## Ti₃Sb₂S₈ (R-3m, No. 166)
HSE06+D3 results
cell volume per atom: 21.9 Å3/atom

## NbO(SeO₃)F (P2₁2₁2₁, No. 19)
r²SCAN+rVV10 results
calculated bandgap energy: 3.08 eV

## MnPdPt (Pm, No. 6)
r2SCAN results
crystal density: 13.30 g cm⁻³
energy relative to competing phases: 21 meV atom⁻¹
atomization energy per atom: 4.85 eV/atom
electronic density of states at the Fermi level N(EF): 0.51 per eV per atom

## Sr₇Ti₂Ta₄O₂₁ (R32, No. 155), spin polarisation off
r2SCAN results
E_f: -3.36 eV/atom

## Ga₂Sn₂O₃ (P-3, No. 147)
r²SCAN+rVV10 results
crystal density: 5.61 g cm⁻³
energy relative to competing phases: 96 meV atom⁻¹
atomization energy per atom: 4.52 eV/atom
electronic density of states at the Fermi level N(EF): 0.05 per eV per atom

## W₇Mo (R-3m, No. 166)
the RPA on formation and cohesion (on r²SCAN's orbitals) results
cohesive energy E_coh from ACFDT-RPA: 8.15 eV/atom
random-phase-approximation (RPA) formation energy: 0.02 eV/atom

## Ge₅Si₃O₁₆ (C2, No. 5)
r2SCAN results
cell volume per atom: 14.4 Å3/atom

## C₂₈H₃₀O₂N₈Se₈S₄ (P-1, No. 2)
HSE06+D3 results
E_f: 0.04 eV/atom

## Fe₂MoO₆ (Pbcn, No. 60)
r²SCAN+U results
spin-spiral energy gain over the lowest collinear state: 0.0 meV per magnetic atom
fraction of the spin-twist energy cost canceled by competing exchange interactions: 40 %
departure from collinearity between the closest mutually rotated neighbouring moments in the spiral: 0.00 degrees
spin-spiral rotation angle per unit length: 0 ° per nm

## Ti₅VCrBi (Pmm2, No. 25)
PBEsol results
crystal density: 7.09 g cm⁻³
energy relative to competing phases: 153 meV atom⁻¹
electronic density of states at the Fermi level N(EF): 1.48 per eV per atom

## Ba2CuZrN3 (P4/mmm)
r2SCAN results
remark: the magnetic order is undecided
maximum atomic magnetic moment μ_max: 0.17 μB
magnetization: 0.01 T
absolute DOS spin polarization at EF: 55 %
magnetic energy difference ΔE = E_other − EFM (lowest-energy other order): 0.0 meV per magnetic atom

## CaLuCo₂C₂ (P-4m2, No. 115)
r2SCAN results
crystal density: 6.50 g cm⁻³
atomization energy per atom: 5.36 eV/atom
electronic density of states at the Fermi level N(EF): 0.525 per eV per atom